At the r2SCAN level, the point defect F_O (next to 2 Ru) in Ba₂HfRuO₆ (P4/mmm) (16.7% F doping) (remark: not the ground state; doubtful) shows a DOS spin polarization near E_F of -44.05 %, a total magnetization of the cell of 1.433 μB and a maximum spin magnetic moment on a single atom of 1.113 μB.
According to mBJ, Ba₃SrTa₂O₉ (P-3m1) has a computed widest gap in the density of states around E_F of 4.764 eV and a computed occupied-unoccupied gap of 4.764 eV.
At the r2SCAN level, ordered InAs₀.₅P₀.₅ (P-4m2) (remark: doubtful) shows a polycrystalline Young's modulus (Hill) of 81.07 GPa.
At the r2SCAN level, LaScSi2O7 (C2) shows an E_f of -3.48 eV atom⁻¹.
According to PBEsol, Al₈C₃N₄ (R-3m) has a lattice parameter along the a axis of 3.216 Å and a cell length c of 55.46 Å. In experiments on Al8C3N4 (R-3m), a = 3.211 Å.
According to PBE, the point defect Na_Hf in HfZr₂N₃ (P-3m1) (12.5% Na doping) has a lattice parameter along the a axis of 3.235 Å, a cell length c of 15.88 Å, an avg. dopant–NN distance (6 neighbors) of 2.353 Å and a volumetric strain based on volume per atom of 0.086 %.
At the HSE06 level, the (001) surface plane of cubic potassium borohydride (F-43m) (t_film = 10.0 Å) shows a computed bandgap energy of 6.89 eV.
At the PBE level, the (010) surface plane of In₃GaP₂As₂ (Cm) (t_film = 8.3 Å) shows a computed smallest valence-to-conduction band gap at the same k-point of 1.225 eV.
At the LDA level, GeSSe (P3m1) shows a computed bandgap energy of 0.00 eV.
According to r²SCAN+D3(BJ), the (100) surface plane of Ga₃PSb₂ (I-4m2) (t_film = 6.3 Å) has an E_vac − E_VBM of 4.82 eV.
At the PBEsol level, the neutral point defect V_O (site 2 of 2) in Sr₂ZrTiO₆ (I4/m) (40-site supercell) (remark: doubtful: the moment doesn't fit the electron count, so bands are partly filled on this k-mesh) shows a total magnetization of the cell of 1.608 μB and a maximum spin magnetic moment on a single atom of 0.114 μB.
According to optB88-vdW, WGeSi (I4mm) has an atomic volume of 14.8 Å³ per atom.